Computed values

Within r2SCAN+rVV10, monoclinic In4 S2 Te3 (space group C2/m) is found to have a G of 23 GPa and a Young's modulus E of 60 GPa.
orthorhombic As1 Cu1 S2 (space group Pnma) was studied in r2SCAN, where its G equals 27 GPa and its Young's modulus E equals 66 GPa.
orthorhombic F4 Na1 Ti1 (space group Pbcn) was studied in r2SCAN+U, where its G equals 24 GPa and its Young's modulus E equals 63 GPa.
Within r2SCAN+rVV10, orthorhombic Mg1 Se3 Zn2 (space group Imm2) is found to have a G of 24 GPa and a Young's modulus E of 64 GPa.
Within r2SCAN, rhombohedral Ac2 S3 (space group R-3c) is found to have a G of 18 GPa and a Young's modulus E of 47 GPa.
hexagonal Be2 Co3 Tm1 (space group P6/mmm) was studied in r2SCAN, where its G equals 67 GPa and its Young's modulus E equals 173 GPa.
Within r2SCAN, Ni7Si (space group Fm-3m) is found to have a G of 104 GPa and a Young's modulus E of 271 GPa.
tetragonal Ba2 Cu1 O7 Si2 (space group P-421m) was studied in r2SCAN+U, where its G equals 43 GPa and its Young's modulus E equals 113 GPa.
ScW2Al4 (space group I4/mmm) was studied in r2SCAN, where its G equals 101 GPa and its Young's modulus E equals 249 GPa.
Within r2SCAN, RbInTe2 (space group I4/mcm) is found to have a G of 11 GPa and a Young's modulus E of 27 GPa.
tetragonal ordered Mg0.5Cd0.25Zn0.25S (space group I-42m) was studied in r2SCAN, where its G equals 23 GPa and its Young's modulus E equals 61 GPa.
tetragonal B2 Co2 N3 Nd3 (space group I4/mmm) was studied in r2SCAN, where its G equals 92 GPa and its Young's modulus E equals 236 GPa.
hexagonal Fe3 Ga1 Ta2 (space group P63/mmc) was studied in r2SCAN, where its G equals 106 GPa and its Young's modulus E equals 267 GPa.
Within r2SCAN, cubic N4 Nb3 Ti1 (space group Pm-3m) is found to have a G of 155 GPa and a Young's modulus E of 400 GPa.
PtGe2 (space group Pnnm) was studied in PBEsol, where its G equals 58 GPa and its Young's modulus E equals 151 GPa.
Within r2SCAN, hexagonal Cs1 In1 O2 (space group P63/mmc) is found to have a G of 43 GPa and a Young's modulus E of 112 GPa.